Simulation summary

Crystal	Symmetry	Theory	Remark	E_mix (ref. Ga₅AlSb₆ and Ga₅AlP₆, both Cm) [meV/atom]
Ga₅AlSb₅P	Cm	PBE+D3(BJ)	doubtful: it includes the strain energy of another functional's geometry	29.58